DFT results

* spinel CdAl<sub>2</sub>S<sub>4</sub>: PET-OMat-S (machine-learned potential) enthalpy of formation -0.96 eV per atom
* FeCoB<sub>2</sub> (space group Pmn2<sub>1</sub>, no. 31): PBEsol (remark: doubtful: it includes the strain energy of another functional's geometry) enthalpy of formation -0.45 eV per atom
* Ti<sub>2</sub>NbVSi<sub>8</sub> (space group Pmm2, no. 25): RPBE (remark: doubtful: it includes the strain energy of another functional's geometry) enthalpy of formation -0.41 eV per atom
* CrSi (space group P2<sub>1</sub>3, no. 198): LDA enthalpy of formation -0.33 eV per atom; vs lab value: formation enthalpy = -15 kcal/mol (298 K)
* CuSnO<sub>2</sub> (space group P4mm, no. 99): rev-vdW-DF2 enthalpy of formation -0.96 eV per atom
* HfSiO<sub>4</sub> (space group F-43m, no. 216): MACE-MPA-0+D3(BJ) (machine-learned potential) enthalpy of formation -3.15 eV per atom; vs lab value: HfSiO4 (hafnon (zircon structure), I41/amd): formation enthalpy = -2050.6 kJ/mol (298 K, drop solution calorimetry)
* tetradymite-type Bi<sub>2</sub>Se<sub>2</sub>Te, 2D form, number of layers: 1: r2SCAN+D4 (remark: doubtful: it includes the strain energy of another functional's geometry) enthalpy of formation -0.30 eV per atom
* Cr<sub>6</sub>Cu<sub>2</sub>CN (space group Fm-3m, no. 225): PBEsol enthalpy of formation 0.03 eV per atom
* WGeSi (space group Cmcm, no. 63): PBE (remark: doubtful: it includes the strain energy of another functional's geometry) enthalpy of formation -0.10 eV per atom
* PtNiGe<sub>2</sub> (space group P2<sub>1</sub>/c, no. 14): PBEsol enthalpy of formation -0.43 eV per atom
* SnSi<sub>6</sub>C<sub>7</sub> (space group R3m, no. 160): PBE (remark: doubtful: it includes the strain energy of another functional's geometry) enthalpy of formation -0.03 eV per atom
* ScBN2 (space group C2/m): BLYP (remark: doubtful: it includes the strain energy of another functional's geometry) enthalpy of formation -1.09 eV per atom
* In<sub>3</sub>Al<sub>2</sub>GaP<sub>3</sub>As<sub>3</sub> (space group Cm, no. 8): PBEsol enthalpy of formation -0.28 eV per atom
* BiSb<sub>3</sub>Sn<sub>4</sub>O<sub>14</sub> (space group R-3m, no. 166): PBE enthalpy of formation -1.32 eV per atom
* rhombohedral ordered Sr0.5Ca0.5CO3 (space group R-3, #148): LDA enthalpy of formation -2.58 eV per atom
* Rb<sub>2</sub>SnBr<sub>2</sub>Cl<sub>4</sub> (space group I4/mmm, no. 139): r2SCAN (remark: doubtful: it includes the strain energy of another functional's geometry) enthalpy of formation -1.68 eV per atom
* LaCoNi<sub>4</sub> (space group Cmmm, no. 65): MACE-MPA-0 (machine-learned potential) enthalpy of formation -0.22 eV per atom; vs lab value: LaCoNi4 (CaCu5 type, P6/mmm): formation enthalpy = -147.3 kJ/mol, or -0.2544 eV/atom (298 K)
* Ba<sub>2</sub>YInSe<sub>5</sub> (space group Cmc2<sub>1</sub>, no. 36): PET-MAD-S 1.6 (machine-learned potential) enthalpy of formation -1.95 eV per atom
* Sn3ZnO4 (space group Pmm2): LAK (remark: doubtful: it includes the strain energy of another functional's geometry) enthalpy of formation -1.40 eV per atom
* SrPtIn<sub>2</sub> (space group Cmcm, no. 63): MACE-MPA-0 (machine-learned potential) enthalpy of formation -0.68 eV per atom
* ScInGa<sub>2</sub>Al<sub>4</sub>O<sub>12</sub> (space group P1, no. 1): revPBE (remark: doubtful: it includes the strain energy of another functional's geometry) enthalpy of formation -2.36 eV per atom
* In<sub>3</sub>Ga<sub>3</sub>B<sub>2</sub>N<sub>8</sub> (space group Cm, no. 8): r2SCAN+rVV10 (remark: doubtful: it includes the strain energy of another functional's geometry) enthalpy of formation -0.31 eV per atom
* In<sub>2</sub>B<sub>2</sub>AsP<sub>3</sub> (space group Fmm2, no. 42): PBE enthalpy of formation 0.10 eV per atom
* Pt3Pd3Si2Ge (space group P-6): PBEsol enthalpy of formation -0.70 eV per atom